Calculated properties

K2CoV2O7 in P-421m
functional: r2SCAN+U
energy of formation: -2.26 eV/atom

tetragonal NbSe4 in P4/mcc, no. 124
functional: r2SCAN
contrast of the reflectance between polarisations at 633 nm: 19 points
mean ε2 of the transitions between bands from 800 to 2500 nm: 4.8
mean absorption of a small sphere in water from 700 to 1350 nm: 6.4 μm² per μm³
mean absorption of a small sphere in water from 400 to 700 nm: 7.7 μm² per μm³

orthorhombic Cs2TlCuGeTe4 in P2_12_12_1, no. 19
functional: r2SCAN
volume: 37.8 Å³/atom

rhombohedral HoCu3CrTi3O12 in R-3, no. 148
functional: r2SCAN+U
density: 6.15 g/cm³
energy above competing phases: 9 meV/atom